Within MS-B86bl, Nb3MoCN2 (Imm2, no. 44) (remark: doubtful: it includes the strain energy of another functional's geometry) is found to have an E_f of -0.6 eV/atom.

Cd2SeTe (P4/mmm, no. 123) was studied in vdW-DF2, where its E_f equals -0.4 eV/atom.

Within optB88-vdW, SnPb3STe3 (Pmm2) is found to have an E_f of -0.5 eV/atom.

CsLi2Sb (Pmmn, no. 59) was studied in r2SCAN+D3(BJ), where its E_f equals -0.7 eV/atom.

zinc hexafluorotitanate (Fm-3m, no. 225) was studied in HSE06, where its E_f equals -3.2 eV/atom.

Within HSE06, Sc3AgAl2 (P4/mmm, no. 123) is found to have an E_f of -0.4 eV/atom.

ScIr3C (Pm-3m, no. 221) was studied in GAM, where its E_f equals -0.1 eV/atom.

Within r2SCAN+SOC, AgInSn (P2/m, no. 10) is found to have an E_f of 0.0 eV/atom.

Zn4TaNbN6 (Cm) was studied in GAM (remark: doubtful: it includes the strain energy of another functional's geometry), where its E_f equals -0.1 eV/atom.

ScTi2N3 (P-3m1, no. 164) was studied in AM05, where its E_f equals -1.9 eV/atom.

Pb3Hf2TiO9 (P3m1, no. 156) was studied in HSE06, where its E_f equals -2.5 eV/atom.

BaSr3AsBiO (I4mm, no. 107) was studied in r2SCAN+D3(BJ)-ATM, where its E_f equals -1.8 eV/atom.

Zr2VGaN (Cmc21) was studied in optPBE-vdW, where its E_f equals -0.9 eV/atom.

Within LDA, AgCu4In (F-43m, no. 216) is found to have an E_f of 0.0 eV/atom.

Within PBEsol, KNaZn2Bi2 (P4mm, no. 99) is found to have an E_f of -0.2 eV/atom.

Within LDA, TlLiCa3O4 (Cm, no. 8) (remark: doubtful: it includes the strain energy of another functional's geometry) is found to have an E_f of -2.5 eV/atom.

barium antimonate (C2/m, no. 12) was studied in HSE06, where its E_f equals -1.8 eV/atom.

ScAlN2 (P2/m, no. 10) was studied in PBEsol, where its E_f equals -1.6 eV/atom.

LaAg3Al2 (P6/mmm) was studied in r2SCAN, where its E_f equals -0.3 eV/atom.

Hf6C (P-31m, no. 162) was studied in HSE06, where its E_f equals -0.3 eV/atom.

AgCd2AlTe4 (I-42m, no. 121) was studied in PBEsol, where its E_f equals -0.3 eV/atom.

Within HSE06, Rb3La3S3Te2Se (Cm) is found to have an E_f of -1.9 eV/atom.

Within HSE06, BaSnO3 (Pnma) (remark: doubtful: it relaxed to a cell whose proportions differ from the given one's by over 8%) is found to have an E_f of -2.1 eV/atom.

W3MoC4 (P-6m2, no. 187) was studied in mBEEF (remark: doubtful: it includes the strain energy of another functional's geometry), where its E_f equals -0.1 eV/atom.